| crystal | case | method | remark | specific resistance added to the clean boundary's [fΩ m²] | specific resistance [fΩ m²] | mean electron reflection probability [%] | Landauer conductance per area [×10¹⁵ S/m²] |
|---|---|---|---|---|---|---|---|
| Ru at the Σ11 (113)[1-10] symmetric tilt grain boundary in fcc Cu | substituting for Cu, 3.14 solute atoms per nm² | LAK + Landauer transport | the same calculation in r2SCAN missed its lab check on pure metals' clean boundaries; the solute hardly binds there; the solute's site lies off the boundary plane; may not be converged | 0.504 | 0.571 | 39.2 | 0.6870 |
| Mg solutes at the symmetric Σ11 (113)[1-10] tilt boundary in fcc Ir | on Ir sites, solute coverage 1.17 atoms/nm² | PBEsol with spin–orbit coupling + Landauer transport | the same calculation in r2SCAN missed its lab check on pure metals' clean boundaries; may not be converged | 0.087 | 0.415 | 44.6 | 1.074 |
| Mn on the Al site at the Σ3 (111)[1-10] symmetric tilt grain boundary of CsCl-type NiAl | segregant areal density 3.52 nm^-2 | PBEsol + Landauer transport | the same calculation in r2SCAN missed its lab check on pure metals' clean boundaries; what a magnetic solute adds depends strongly on the functional; may not be converged | 0.314 | 0.993 | 51.8 | 0.5220 |
| bcc Mo Σ3 (112)[1-10] coherent twin boundary with Zn at the boundary | on Mo sites, solute coverage 2.74 atoms/nm² | LAK + Landauer transport | the same calculation in r2SCAN missed its lab check on pure metals' clean boundaries; may not be converged | 0.183 | 0.859 | 49.8 | 0.5793 |